NiCu<sub>9</sub> (Cm), -1% uniaxial strain along [001]
functional: GGA-PBEsol
DOS near E<sub>F</sub> (about ±0.2 eV): 0.381 states/eV per atom
strain-induced change in total energy: 0.540 meV/atom
uniaxial normal stress (compression negative): -1.328 GPa

TiMnTe<sub>4</sub> (C2/m), at 6 GPa
functional: optB88-vdW
theoretical energy band gap: 0.0 eV

NbIrCuAl (P4<sub>2</sub>/mmc)
functional: r²SCAN
DOS near E<sub>F</sub> (about ±0.2 eV): 0.473 states/eV per atom

Y<sub>3</sub>In<sub>4</sub>Al<sub>2</sub> (C2/m)
functional: PET-OMat-S (machine-learned potential)
E<sub>form</sub>: -0.4 eV/atom